First-principles data

| compound | space group | method | crystal density [g/cm³] | ΔE vs. competing phases [meV per atom] | crystal binding energy relative to isolated atoms [eV/atom] |
|---|---|---|---|---|---|
| Tl3Fe3O3(BO3)2 | P321 | DFT (r2SCAN) | 6.72 | 96 | 5.07 |